Calculated properties

At the r2SCAN level, the (100) surface of Mn3Ga2Al (space group P4/mmm) shows an E$_{surf}$ of 1.64 J/m^2. According to r²SCAN+U, MgO$_{10}$V$_5$ (space group P1) (remark: without scattering by spins) has a r2SCAN+U phonon thermal conductivity in the a direction at 300 K from Boltzmann transport theory of 3.23 W/(m K), a lattice contribution to the thermal conductivity along b at 300 K (Peierls–Boltzmann equation, r2SCAN with a Hubbard U correction) of 2.59 W/(m K), a c-axis lattice thermal conductivity at 300 K from the Boltzmann transport equation with r2SCAN+U of 3.90 W/(m K), a lattice thermal conductivity along the most conductive direction at 300 K (BTE, r2SCAN+U) of 4.12 W/(m K) and a directionally averaged isotopically pure lattice thermal conductivity κ$_{lat}$ at 300 K from the Boltzmann transport equation with r²SCAN+U of 3.49 W/(m K). According to PBEsol, for the best-conducting or the mean polarisation, La3Hg13 (space group Amm2) (wavelength: 350, thickness: 10) has an energy of the lowest-lying plasmon mode for the most conducting or the mean polarization of 10.53 eV. At the r2SCAN level, Co7Ni (space group Fm-3m) shows a B$_0$ of 211 GPa. At the r2SCAN level, SNAS (Al$_3$NbO$_{14}$Si$_2$Sr$_3$) shows an E$_f$ of -3.28 eV/atom. At the r2SCAN level, Mg$_3$Y$_4$Zn (space group P4/mmm) shows a volume of 26.4 Å³/atom. According to HSE06, AgK$_2$TaTe$_4$ (space group Fddd) has a calculated minimum vertical gap between the valence and conduction bands of 2.02 eV. At the r²SCAN+U level, CuMg14ZnO16 (space group Cmmm) shows a B$_0$ of 169 GPa. According to r2SCAN, CaPbTe$_2$ (space group I4$_1$/amd) has a net spin moment of 0.00 μB per atom. According to r²SCANh, LiNbO3-type zinc metatitanate (space group R3c) has an E$_f$ of -2.67 eV/atom. Experimentally, ZnTiO3 (R-3) has a formation enthalpy of -309.1 kcal/mol (298 K). At the r²SCAN, from the optical spectrum level, Ge$_2$HoMn$_2$ (space group I4/mmm) shows a plasma frequency of the Drude term of 1.76 eV. According to r²SCAN+rVV10, K2Zn3SnP4 (space group Cm) has a net spin moment of 0.00 μB per atom. At the AMSET without the carriers' screening of phonons (r²SCAN's bands fitted to HSE06's, with spin-orbit coupling) level, AlKTe$_2$ (space group I4/mcm) shows a Fröhlich scattering fraction for electrons in the impurity-free crystal at 600 K of 100 %, an AMSET peak σS² along the most favourable axis divided by σS² along the least favourable axis at equal n-type doping and 600 K of 2.0, a (S²σ)_max along the best-performing axis (n-type, T = 600 K, AMSET) of 7.1 μW/(cm K²), an electron conductivity σ$_n$ at 600 K (10¹⁹ electrons/cm³, AMSET) of 43 S/cm and an electron mobility at n = 10¹⁹ cm⁻³ and 600 K (AMSET) of 27 cm²/Vs. At the phonons at Γ and the response to a field (r²SCAN+rVV10) level, BeCd$_4$In$_2$Te$_8$ (space group I-4m2) (temperature: 300, bands: hse06, carriers: electrons, doping: 19) shows a static dielectric constant ε$_s$ (AMSET input) of 11.6 and an effective polar-optical-phonon (POP) energy of 17 meV. According to a learned potential, CuGaSTe (space group Cc) (pair: S Te) has a lowest two-atom swap energy from a machine-learned potential (MLIP-relaxed cells, no DFT relaxation) of 0.19 eV and a lowest alternative site-ordering energy with the crystal as zero, by MLIP on cells optimised with the MLIP and not DFT (smallest cells, or any cell when clearly below zero) of 22 meV/atom. At the Boltzmann equation in r²SCAN level, barium magnesium fluoride (space group Cmc2$_1$) shows a relative coherence contribution to the lattice thermal conductivity at 300 K (BTE, r2SCAN) of 26.00 %, a ratio of maximum to minimum directional lattice thermal conductivity at 300 K from the Boltzmann transport equation with the r2SCAN functional of 1.58, a smallest principal value of the lattice thermal conductivity tensor at 300 K from the Boltzmann transport equation with r²SCAN of 1.26 W/(m K), a mean relative spectral width of the phonon modes at 300 K from Boltzmann transport theory at the r²SCAN level of 6.00 % and a r2SCAN direction-averaged lattice thermal conductivity κ$_L$ at 300 K of 1.69 W/(m K). At the r2SCAN level, Ba2ZnN2 (space group I4/mmm) shows a B$_0$ of 59 GPa. According to Meep, on r²SCAN+U, Cl$_2$Ni$_3$O$_{10}$Se$_4$ (space group C2/m) (gap: own, wavelength: 193, period: 100, width: 30, height: 150) has a polarization contrast ratio of the wire grid at a wavelength of 193 nm of 23.4 dB and a WGP transmittance T at λ = 193 nm of 34 %. According to r²SCAN+rVV10, Hg2Cd2ZnTe5 (space group C2) (temperature: 300) has a phonon thermal conductivity along the c axis at 300 K from r2SCAN Boltzmann transport calculations of 0.91 W/(m K). According to HSE06, As$_6$BiK$_3$Se$_{12}$ (space group P-3) has a calculated minimum vertical gap between the valence and conduction bands of 2.08 eV. According to HSE06, S$_3$TeZn$_4$ (space group R3m) has a phonon thermal conductivity along a at 300 K from the BTE with HSE06 force constants of 11.76 W/(m K), a phononic thermal conductivity κ$_{ph}$ parallel to the crystallographic b axis at 300 K from the BTE at the HSE06 level of 11.76 W/(m K), a c-axis κ$_l$ at T = 300 K obtained by solving the BTE at the HSE06 level of 8.29 W/(m K), a cutoff MFP giving half of the total lattice thermal conductivity at 300 K by the BTE with the HSE06 hybrid functional of 160.0 nm, a direction-averaged LTC in the isotopically pure limit at 300 K (phonon BTE at the HSE06 level) of 11.03 W/(m K) and a 4-phonon to total scattering rate ratio τ$_{4ph}$⁻¹/τ$_{tot}$⁻¹ for heat-carrying modes at 300 K (HSE06) of 14.4 %. At the r2SCAN level, LiCoSbO4 (space group Imma) shows an elastic shear modulus of 58 GPa and an elastic modulus (E) of 148 GPa. At the r²SCAN+rVV10 level, CsPt2Bi2 (space group C2/m) shows a volume of 30.2 Å³/atom. According to r2SCAN, AsGd$_4$Se$_3$ (space group I4/mmm) (remark: without scattering by electrons or spins; metallic, and in good metals electrons carry most of the heat; the lattice part leaves out scattering by electrons, so may be too high) has a r2SCAN-BTE κ$_l$ ∥ a at 300 K of 31.46 W/(m K), a lattice thermal cond. κ$_{latt}$ ∥ b (T = 300 K, r2SCAN, Boltzmann eq.) of 31.46 W/(m K), a phonon thermal conductivity along the c axis at 300 K from r2SCAN Boltzmann transport calculations of 25.21 W/(m K), an isotopically pure average lattice thermal conductivity at 300 K (r2SCAN, BTE) of 30.42 W/(m K) and a lattice thermal conductivity along the most conductive direction at 300 K (BTE, r2SCAN) of 31.46 W/(m K).